Simulation summary

When Co3Pb [Cmcm] is calculated with PET-OMat-S (machine-learned potential), the volume is 14.3 Å³/atom.